Calculated properties

[r2SCAN] URh₆Pb [P4/mmm, no. 123]: average net Bader charge per U atom = 1.48 e, average net Bader charge per Rh atom = -0.34 e, average net Bader charge per Pb atom = 0.59 e
[r2SCAN shifted to the HSE06 gap] K₂Pu₃O₈(SeO₃)₂ [P1̄, no. 2]: theoretical absorption edge offset above Eg = 0.11 eV, E_onset (direct absorption, α = 10/μm) = 2.93 eV, linear absorption coefficient (direct transitions, 589 nm) = 0.00 per μm, ideal solar cell efficiency for a 0.5 μm thick absorber with direct absorption only = 6.8 %
[r2SCAN+rVV10] C11H8Cl2N2OS [P-1]: average net Bader charge per C atom = 0.26 e, average net Bader charge per H atom = 0.14 e, average net Bader charge per O atom = -1.22 e, average net Bader charge per N atom = -1.33 e, average net Bader charge per S atom = 0.39 e, average net Bader charge per Cl atom = -0.24 e
[r2SCAN+rVV10] Hg2TeO4 [C2/c]: Vzz(Te) = 7.80 ×10²¹ V/m², quadrupole asymmetry parameter for tellurium = 0.81
[r2SCAN+rVV10 shifted to the HSE06 gap] KCrO₃(IO₃) [P2₁/c, no. 14]: static refractive index n(0) = 2.02, clamped-ion dielectric permittivity ε(∞) = 4.07, index of refraction at 589 nm = 2.09, long-wavelength birefringence = 0.105, birefringence at a wavelength of 589 nm = 0.119, Abbe value = 19
[r2SCAN] IrAgZn₂ [Fm3̄m, no. 225]: reflectance at 450 nm = 53 %, reflectance at 550 nm = 63 %, reflectance at 633 nm = 65 %, reflectance at 650 nm = 64 %
[r2SCAN] Ni₁₂RhGe₃ [P4/mmm, no. 123]: m(Rh) = 0.97 μB
[r2SCAN] Sr₂Au₄Al₃Sn [P4̄m2, no. 115]: worst-axis ρ0λ = 73.5 ×10⁻¹⁶ Ω m²
[r2SCAN] Na₄Pd₃PaO₈ [C2/m, no. 12]: magnetisation μ0M = 0.055 T, electron spin polarisation at εF = -84 %
[r2SCAN] Cs₆CdF₈ [R3̄, no. 148]: Vzz(Cs) = 3.58 ×10²¹ V/m², quadrupole asymmetry parameter for cesium = 0.41, magnitude of the Cs quadrupole coupling constant = 0.297 MHz, highest-frequency Cs NQR line = 0.063 MHz, Vzz(Cd) = 0.34 ×10²¹ V/m², quadrupole asymmetry parameter for cadmium = 0.00
[r2SCAN] CaRhAuSi₂ [I4̄m2, no. 119]: formation energy = -0.69 eV per atom
[r2SCAN] L21 TmPd₂Sn: ε2 at 0.5 eV excluding the intraband (Drude) term = 36, ε2 at 0.75 eV excluding the intraband (Drude) term = 35, ε2 at 1 eV excluding the intraband (Drude) term = 22, ε2 at 1.25 eV excluding the intraband (Drude) term = 12, ε2 at 1.5 eV excluding the intraband (Drude) term = 32, ε2 at 2 eV excluding the intraband (Drude) term = 14
[r2SCAN+rVV10] La₃SnN [P6₃/mmc, no. 194]: cell volume per atom = 26.5 Å³/atom
[r2SCAN] La₃Pt₄Ge₂ [C2/m, no. 12] (remark: metallic, and in good metals electrons carry most of the heat): K/G = 3.96, longitudinal sound velocity = 3.64 km s⁻¹, sound velocity vT (shear mode) = 1.58 km s⁻¹, average sound velocity = 1.79 km s⁻¹, Debye temperature (ΘD) = 187 K, κL,min = 0.47 W/m-K
[r2SCAN+rVV10] C7H4N3OTl [P-1]: stiffness matrix element C44 = 12.8 GPa, stiffness matrix element C55 = 6.0 GPa, stiffness matrix element C66 = 6.3 GPa, stiffness matrix element C14 = 0.1 GPa, stiffness matrix element C15 = 1.7 GPa, stiffness matrix element C16 = 0.8 GPa
[r2SCAN+U] La₄Ni₃FeO₁₂ [P1̄, no. 2]: density of states at the Fermi energy = 0.12 per eV per atom
[r2SCAN+rVV10] K₂TlSnCl₅ [Cmc2₁, no. 36]: per-atom electron population of the occupied K(3p) states = 6.0, K 3p-band center vs. VBM (occupied states) = -13.02 eV, per-atom electron population of the occupied Tl(6s) states = 1.9, Tl 6s-band center vs. VBM (occupied states) = -4.03 eV, per-atom electron population of the occupied Tl(6p) states = 0.8, per-atom electron population of the occupied Sn(5s) states = 1.9
[r2SCAN+U shifted to the HSE06 gap] CaVSi₄O₁₀ [P4/ncc, no. 130]: static refractive index n(0) = 1.61, clamped-ion dielectric permittivity ε(∞) = 2.60, index of refraction at 589 nm = 1.63, long-wavelength birefringence = 0.019, birefringence at a wavelength of 589 nm = 0.024, Abbe value = 54
[r2SCAN+U] NaCrVF₆ [P3̄1c, no. 163]: magnitude of the Cr quadrupole coupling constant = 3.60 MHz, highest-frequency Cr NQR line = 1.80 MHz, Vzz(V) = 1.22 ×10²¹ V/m², quadrupole asymmetry parameter for vanadium = 0.00, magnitude of the V quadrupole coupling constant = 1.54 MHz, highest-frequency V NQR line = 0.330 MHz
[r2SCAN] Gd₄N₂SeS₂ [C2/m, no. 12]: Vzz(S) = 0.71 ×10²¹ V/m², quadrupole asymmetry parameter for sulfur = 0.26, magnitude of the S quadrupole coupling constant = 1.19 MHz, highest-frequency S NQR line = 0.599 MHz
[r2SCAN] Ga₂AlCrS₆ [C2/c, no. 15]: Néel transition temperature = 20 K, T_ord (mean field) = 52 K, Weiss temperature = 39 K, energy width of the spin-wave spectrum = 19 meV, maximum magnon velocity = 1.2 km s⁻¹, slowest magnon speed = 0.85 km s⁻¹
[r2SCAN] La4GeCBi [Cmcm]: Vzz(Bi) = -17.4 ×10²¹ V/m², quadrupole asymmetry parameter for bismuth = 0.65, magnitude of the Bi quadrupole coupling constant = 178 MHz, highest-frequency Bi NQR line = 28.6 MHz
[r2SCAN] YPt₅ [Cmmm, no. 65]: PDOS(EF) of yttrium 4d orbitals per eV per atom of Y = 0.15, PDOS(EF) of platinum 5d orbitals per eV per atom of Pt = 1.04
[r2SCAN] NbV₈Al₂ [C2/m, no. 12]: bulk modulus K = 124 GPa
[r2SCAN+U] BiMgMn2O6 [R3]: stiffness matrix element C11 = 264 GPa, stiffness matrix element C12 = 155 GPa, stiffness matrix element C13 = 98.7 GPa, stiffness matrix element C33 = 221 GPa, stiffness matrix element C44 = 39.3 GPa, stiffness matrix element C14 = 30.5 GPa
[r2SCAN] Mg6RhGa12 [R-3]: PDOS(EF) of rhodium 4d orbitals per eV per atom of Rh = 0.43, PDOS(EF) of gallium 4s orbitals per eV per atom of Ga = 0.098, PDOS(EF) of gallium 4p orbitals per eV per atom of Ga = 0.30
[r2SCAN] Cu₃SbSe₄ [Pmn2₁, no. 31]: stiffness matrix element C44 = 20.1 GPa, stiffness matrix element C55 = 20.1 GPa, stiffness matrix element C66 = 23.1 GPa
[r2SCAN] HfNbAl2 [P4/mmm]: theoretical band gap = 0.00 eV
[r2SCAN+rVV10] platinum(IV) oxide [R3̄m, no. 166]: K/G = 1.78, longitudinal sound velocity = 3.94 km s⁻¹, sound velocity vT (shear mode) = 2.23 km s⁻¹, average sound velocity = 2.48 km s⁻¹, Debye temperature (ΘD) = 325 K, κL,min = 0.90 W/m-K
[r2SCAN+rVV10] C₁₂H₁₀Br₃N₂Sb [P1̄, no. 2]: formation energy = -0.09 eV per atom
[r2SCAN] BaAg₂In [P6₃/mmc, no. 194]: density of states at the Fermi energy = 0.56 per eV per atom
[r2SCAN shifted to the HSE06 gap] NiAl₂S₄ [P4₁22, no. 91]: E_onset (direct absorption, α = 1/μm) = 2.90 eV, theoretical absorption edge offset above Eg = 0.22 eV, E_onset (direct absorption, α = 10/μm) = 3.18 eV, linear absorption coefficient (direct transitions, 589 nm) = 0.00 per μm, ideal solar cell efficiency for a 0.5 μm thick absorber with direct absorption only = 5.5 %